Simulation summary

[r²SCAN with spin–orbit coupling] ordered Ba2AuAs0.5P0.5 (P2/m, No. 10), CB electrons (remark: The undoped crystal's own electrons and holes change the coefficient by 10 μV/K or more up to 10¹⁸ per cm³ at 600 K and up to 10¹⁹ at 900 K, and the second set's often at heavier doping and lower temperature too. Those values hang on the gap, and on giving electrons and holes the same relaxation time. r2SCAN usually makes a gap too narrow. HSE06 gives these bands a gap of 0.93 eV): Seebeck coefficient at 900 K (doping 1e+18 per cm³) = -397 μV/K, Seebeck coefficient at 900 K (doping 1e+19 per cm³) = -376 μV/K, Seebeck coefficient at 900 K (doping 1e+20 per cm³) = -224 μV/K, Seebeck coefficient at 900 K (doping 1e+21 per cm³) = -80 μV/K
[r²SCAN with spin–orbit coupling] CuCaTeF (P4/nmm, No. 129), CB electrons: Seebeck coefficient at 900 K (doping 1e+18 per cm³) = -826 μV/K, Seebeck coefficient at 900 K (doping 1e+19 per cm³) = -627 μV/K, Seebeck coefficient at 900 K (doping 1e+20 per cm³) = -430 μV/K, Seebeck coefficient at 900 K (doping 1e+21 per cm³) = -237 μV/K
[r²SCAN with spin–orbit coupling] sodium trichloromercurate (NaHgCl3) (Pnma, No. 62), CB electrons: Seebeck coefficient at 900 K (doping 1e+18 per cm³) = -569 μV/K, Seebeck coefficient at 900 K (doping 1e+19 per cm³) = -372 μV/K, Seebeck coefficient at 900 K (doping 1e+20 per cm³) = -184 μV/K, Seebeck coefficient at 900 K (doping 1e+21 per cm³) = -47 μV/K
[HSE06 with spin–orbit coupling] GaCaLiN2 (P2_1/c, No. 14), CB electrons: Seebeck coefficient at 900 K (doping 1e+18 per cm³) = -528 μV/K, Seebeck coefficient at 900 K (doping 1e+19 per cm³) = -337 μV/K, Seebeck coefficient at 900 K (doping 1e+20 per cm³) = -192 μV/K, Seebeck coefficient at 900 K (doping 1e+21 per cm³) = -112 μV/K